Simulation summary

MgLaAu2Zn2 [P-3m1, No. 164]; HSE; B0 78 GPa
MnSiAl [P42/mmc]; r²SCAN (remark: doubtful); B0 117 GPa
GaAl2P2Sb [I-4m2, No. 119]; PET-MAD-S 1.6 (machine-learned potential); B0 68 GPa
Na2ZnGeSeS3 [Cm, No. 8]; GGA-PBEsol; B0 40 GPa
Mg2ScPb [P4/mmm]; GGA-PBEsol; B0 54 GPa
MgGa2SeSTe2 [P1, No. 1]; BEEF-vdW; B0 30 GPa
Rb2Pt [Fm-3m]; PET-MAD-S 1.6+D3(BJ) (machine-learned potential); B0 18 GPa
InAl4P5 [Imm2, No. 44]; MACE-MPA-0 (machine-learned potential); B0 91 GPa
TiVW2N4 [Pmm2]; GGA-PBEsol; B0 360 GPa
MgCd2Zn3O6 [P3m1, No. 156]; MACE-MPA-0 (machine-learned potential); B0 106 GPa
Mo2Ru3Cu2Rh [Amm2, No. 38]; GGA-PBEsol; B0 281 GPa
Ni5Au [P4/mmm, No. 123]; GGA-PBEsol; B0 213 GPa
TaRh2Al [P4/mmm]; GGA-PBEsol; B0 237 GPa
AgHgSc2Au4Si4 [Imm2, No. 44]; GGA-PBEsol; B0 113 GPa
La2P [Pnnm, No. 58]; PET-OMat-S (machine-learned potential); B0 42 GPa
B4AlPSb4 [R3m, No. 160]; PET-MAD-S 1.6 (machine-learned potential); B0 91 GPa
CrVO4-type thallium(III) phosphate; GGA-PBEsol; B0 71 GPa
Mg2NiAu [Fm-3m, No. 225]; r²SCAN; B0 98 GPa
Mo3Sn [P4/mmm, No. 123]; N12; B0 220 GPa
SrGaAlS4 [P4/nbm, No. 125]; Hartree-Fock; B0 33 GPa
Nd2Ni2GeSi [P-6m2, No. 187]; PET-OMat-S (machine-learned potential); B0 91 GPa
TiMo2 [Cmmm]; PET-OMAD-S (machine-learned potential); B0 190 GPa
LiAgAl2S4 [I-4]; PET-MAD-S 1.6 (machine-learned potential); B0 54 GPa
W2NbMo [P-1, No. 2]; GGA-PBEsol; B0 277 GPa